Simulation summary

compound & theory & computed band gap [eV] & experimental value \\
\hline
zincblende zinc sulfide & LDA & 1.98 & band gap = 3.6 eV (sphalerite, at Γ) \\